* V2NiS4 (40-1) surface (C2/m), S termination above V: r2SCAN workfunction 5.50 eV